Ca3MoO6 (R-3) by HSE12s => theoretical smallest direct gap 4.375 eV, shear modulus (Hill average) 56.19 GPa, Young's modulus (Hill average) 146.0 GPa, elastic constant C11 212.3 GPa, elastic constant C12 75.54 GPa, elastic constant C13 86.20 GPa
AlGa$_2$InSb$_4$ (No. 82) by r2SCAN meta-GGA => lattice constant a 6.253 Å, lattice constant c 12.47 Å, density 5.233 g/cm³, mean distance to the nearest neighbour 2.680 Å, shortest distance from In to its first shell of neighbours 2.815 Å, longest distance from In to its first shell of neighbours 2.815 Å
O$_4$SiTi (No. 216) by r2SCAN meta-GGA => lattice constant a 7.897 Å, density 1.887 g/cm³, mean distance to the nearest neighbour 1.649 Å, shortest distance from Ti to its first shell of neighbours 1.801 Å, longest distance from Ti to its first shell of neighbours 1.801 Å
Si3Ge2Sn (P3m1) by HSE06 hybrid DFT => lattice constant a 4.021 Å, lattice constant c 9.919 Å, density 4.163 g/cm³, mean distance to the nearest neighbour 2.428 Å, shortest distance from Si to its first shell of neighbours 2.383 Å, longest distance from Si to its first shell of neighbours 2.595 Å